## ordered Sn₀.₃₇₅Ge₀.₆₂₅Se (space group P1, #1)
r2SCAN+rVV10 results
conduction-band effective mass: 0.23 m₀

## TiAl3-type InPd₃
MS-B86bl results
mean atomic volume: 15.9 A^3/atom

## Pd4Ag5 (space group C2/m)
PBEsol results
electronic density of states near the Fermi level (within about 0.2 eV): 0.358 states/eV per atom

## C₂Cl₂FNS (space group P2₁2₁2₁, #19)
HSEsol results
computed Eg^dir: 5.173 eV